| Compound | Space group | Case | Functional | Remark | Result |
|---|---|---|---|---|---|
| AuVF6 | R-3 | +3% uniaxial strain along [0001], other dimensions held | r2SCAN meta-GGA | - | elastic strain energy 0.081 meV/atom; uniaxial stress (tension positive) 0.812 GPa |
| KClF6 | R-3m | +1.6% biaxial strain in the (11-20) plane, other dimensions held | BLYP+D3 | - | elastic strain energy 2.040 meV/atom; average of the two in-plane principal stresses (tension taken as positive) 1.284 GPa |
| cubic gallium(III) antimonide | - | -2.4% biaxial strain in the (001) plane | PET-OMAD-S (machine-learned potential) | - | elastic strain energy 7.657 meV/atom; average of the two in-plane principal stresses (tension taken as positive) -1.846 GPa |
| hafnium orthosilicate (HfSiO4) | Cmmm | -2.4% biaxial strain in the (010) plane | DFT (PBEsol) | doubtful: two programs disagree under PBEsol | elastic strain energy 31.14 meV/atom |
| HfZrTiRuN4 | P2/m | +4.5% biaxial strain in the (001) plane, other dimensions held | PET-OMAD-S (machine-learned potential) | - | elastic strain energy 69.62 meV/atom; average of the two in-plane principal stresses (tension taken as positive) 21.78 GPa |
| γ-MoNi3 | - | +1.2% biaxial strain in the (010) plane | EAM (force field) | doubtful: it relaxed to a cell whose proportions differ from the given one's by over 8% | elastic strain energy 2.898 meV/atom; average of the two in-plane principal stresses (tension taken as positive) 3.204 GPa |
| Cu4Al | P213 | +2% biaxial strain in the (110) plane, other dimensions held | DFT (PBEsol) | - | elastic strain energy 9.079 meV/atom; average of the two in-plane principal stresses (tension taken as positive) 5.823 GPa |
| TaMoCo4Al2 | P4/mmm | +1.5% biaxial strain in the (001) plane | MACE-MPA-0 (machine-learned potential) | - | elastic strain energy 1.189 meV/atom; average of the two in-plane principal stresses (tension taken as positive) 1.152 GPa |
| FeNi2Au | R-3m | -0.75% biaxial strain in the (0001) plane | EAM (force field) | - | elastic strain energy 1.010 meV/atom; average of the two in-plane principal stresses (tension taken as positive) -1.696 GPa |
| tungsten violet oxide (W18O49) | P2/m | +1.5% biaxial strain in the (001) plane | PET-MAD-S 1.6 (machine-learned potential) | - | elastic strain energy 7.606 meV/atom; average of the two in-plane principal stresses (tension taken as positive) 6.064 GPa |
| hexagonal boron nitride | - | -3% biaxial strain in the (0001) plane | DFT-LDA | - | elastic strain energy 62.93 meV/atom; average of the two in-plane principal stresses (tension taken as positive) -40.60 GPa |
| B20 cobalt monogermanide | P2_13 | +0.75% biaxial strain in the (111) plane | PET-OMat-S (machine-learned potential) | - | elastic strain energy 1.199 meV/atom; average of the two in-plane principal stresses (tension taken as positive) 2.053 GPa |
| Ga2SeS | Cm | -3% uniaxial strain along [100], other dimensions held | PET-OMat-S+D3(BJ) (machine-learned potential) | doubtful: it relaxed to a cell whose proportions differ from the given one's by over 8% | elastic strain energy 7.344 meV/atom; uniaxial stress (tension positive) -3.499 GPa |
| VCo | Pm-3m | +1.5% uniaxial strain along [111] | MEAM (force field) | - | elastic strain energy 1.723 meV/atom; uniaxial stress (tension positive) 3.248 GPa |
| GeSnSTe | R3m | +1.8% shear strain between [11-20] and [0001] | PET-OMAD-S (machine-learned potential) | - | elastic strain energy 0.806 meV/atom; stress in shear 0.579 GPa |
| Sb4Se3 | R-3m | +1.5% biaxial strain in the (0001) plane | rev-vdW-DF2 | - | elastic strain energy 2.786 meV/atom; average of the two in-plane principal stresses (tension taken as positive) 1.079 GPa |
| rhombohedral bismuth triselenide | R-3m | +1% uniaxial strain along [11-20] | rev-vdW-DF2 | - | elastic strain energy 0.510 meV/atom; uniaxial stress (tension positive) 0.576 GPa |
| Cd2SnPbPAs3 | P1 | +3% biaxial strain in the (001) plane | DFT (PBEsol) | - | elastic strain energy 9.260 meV/atom; average of the two in-plane principal stresses (tension taken as positive) 1.767 GPa |
| GaAl2P3 | Cc | -1% uniaxial strain along [100] | DFT-LDA | - | elastic strain energy 0.841 meV/atom; uniaxial stress (tension positive) -1.301 GPa |
| 211 MAX phase vanadium aluminium carbide | - | +2.25% biaxial strain in the (10-10) plane, other dimensions held | SevenNet-l3i5 (machine-learned potential) | - | elastic strain energy 12.84 meV/atom; average of the two in-plane principal stresses (tension taken as positive) 7.209 GPa |
| Mo5Ge3 | I4/mcm | -2.25% uniaxial strain along [110], other dimensions held | PET-OMat-S (machine-learned potential) | - | elastic strain energy 9.493 meV/atom; uniaxial stress (tension positive) -9.168 GPa |
| ethanedinitrile (C2N2) | Pbca | +2% biaxial strain in the (001) plane | PET-OMat-S+D3(BJ) (machine-learned potential) | - | elastic strain energy 0.594 meV/atom; average of the two in-plane principal stresses (tension taken as positive) 0.212 GPa |
| Hf3Zr3CoBi2 | P-62m | -0.5% biaxial strain in the (0001) plane | PET-MAD-S 1.6 (machine-learned potential) | - | elastic strain energy 0.650 meV/atom; average of the two in-plane principal stresses (tension taken as positive) -0.959 GPa |
| Fe3Pd5 | P4/mmm | -1.6% uniaxial strain along [100] | PET-OMat-S (machine-learned potential) | - | elastic strain energy 4.654 meV/atom; uniaxial stress (tension positive) -4.825 GPa |
| Ge7S2SeTe4 | R3m | -0.8% biaxial strain in the (0001) plane | SevenNet-l3i5 (machine-learned potential) | - | elastic strain energy 0.726 meV/atom; average of the two in-plane principal stresses (tension taken as positive) -0.564 GPa |
| paraelectric barium monoaluminate | - | +1.2% uniaxial strain along [0001] | DFT (PBEsol) | - | elastic strain energy 1.171 meV/atom; uniaxial stress (tension positive) 2.284 GPa |
| TiBr2I2 | Cmmm | +3.6% shear strain between [001] and [100] | rev-vdW-DF2 | - | elastic strain energy 0.851 meV/atom; stress in shear 0.236 GPa |
| ideal beta-cristobalite silicon dioxide | - | +1.5% uniaxial strain along [111] | non-SCC DFTB (tight binding) | - | elastic strain energy 2.396 meV/atom; uniaxial stress (tension positive) 3.180 GPa |
| V3Ta5 | P4/mmm | +2% biaxial strain in the (001) plane, other dimensions held | DFT (PBEsol) | doubtful | elastic strain energy 16.52 meV/atom |
| LaMnNP | P4/nmm | -1.5% biaxial strain in the (001) plane | MACE-MPA-0 (machine-learned potential) | - | elastic strain energy 5.158 meV/atom; average of the two in-plane principal stresses (tension taken as positive) -3.902 GPa |
| MgTi2TaO6 | R3 | -1.6% biaxial strain in the (0001) plane | DFT (PBEsol) | - | elastic strain energy 5.410 meV/atom; average of the two in-plane principal stresses (tension taken as positive) -5.043 GPa |
| Fr2ZnCdAs2 | P-6m2 | +1% biaxial strain in the (0001) plane | r2SCAN+D4+SOC | - | elastic strain energy 1.999 meV/atom; average of the two in-plane principal stresses (tension taken as positive) 0.939 GPa |